r2SCAN meta-GGA predicts that tetragonal Cu2 V1 Zn3 [#123] has a formation energy from the elements of -0.12 eV/atom. r2SCAN+rVV10 gives monoclinic HgC2NH8Br3 [#11] a distance to the convex hull of 30 meV per atom, a cohesive energy of 3.34 eV/atom, a volumetric mass density of 3.78 g/cc and a formation enthalpy with spin-orbit coupling of -0.403 eV/atom. r2SCAN+rVV10 gives C15H14O4S [P-1] a hole effective mass along [100] of 1.3 m₀. r2SCAN meta-GGA predicts that orthorhombic Pd1 Ru1 V1 [#36] has a magnitude of CQ(Ru) of 13.2 MHz, a highest Ru NQR frequency of 3.95 MHz, a palladium electric field gradient (Vzz) of 8.28 ×10²¹ V/m², a Pd quadrupolar asymmetry parameter ηQ of 0.06, a magnitude of CQ(Pd) of 132 MHz and a highest Pd NQR frequency of 39.6 MHz.